Calculated properties

a-SiO2 with a surface OH coverage of 4.1 per nm², reaction O-H* + Ru(EtCp)2 → O-Ru(EtCp)* + EtCpH (Ru(EtCp)2 = bis(ethylcyclopentadienyl)ruthenium) at a full inhibitor layer of acetic acid (bound by AcOH + OH* → C2H3O2* + H2O; 3.4 per nm²), 1.45 nm² supercell, gas pressure 10 Pa; transition-state theory on r²SCAN+rVV10 (remark: not checked against measurements; one patch of a glass that a learned potential made; the slab has a lower form; with estimated vibrations); log10 of the net rate per site in s⁻¹, ignoring competing reactions (150 °C): -28.4; log10 of the net rate per site in s⁻¹, ignoring competing reactions (250 °C): -23.6; log10 of the net rate per site in s⁻¹, ignoring competing reactions (350 °C): -20.3